Compound  Symmetry  Theory  Remark  Result
Ba2PdP3 (barium palladium phosphide)  P2_1/c  r2SCAN+rVV10  metallic, and in good metals electrons carry most of the heat  bulk modulus divided by modulus of rigidity 1.93; longitudinal sound velocity vL 4.34 km s⁻¹; shear wave velocity 2.40 km s⁻¹; Debye-averaged speed of sound 2.68 km s⁻¹; Debye temperature (ΘD) 273 K; κ_min 0.60 W/(m·K)
C6H12PON3  R3m  r2SCAN with spin–orbit coupling  -  valence-band spin splitting 0.00 meV; spin-splitting energy ΔE (CB) 0.00 meV
intermetallic Y2CuZn  P4/mmm  r2SCAN meta-GGA  -  minimum yttrium–copper bond distance d_min 3.04 Å; minimum yttrium–zinc bond distance d_min 3.04 Å
Cs3Sr2F7 (cesium strontium fluoride)  I4/mmm  r2SCAN meta-GGA  -  Bader volume averaged over Cs sites 37.2 Å³; Bader volume averaged over Sr sites 16.3 Å³; Bader volume averaged over F sites 18.2 Å³